[HSE06@PBE] rocksalt PbS (001) surface, film thickness 12.1 Å: CBM depth below vacuum = 3.1 eV; vs experiment: PbS (Fm-3m): electron affinity = 4.6 eV (300 K)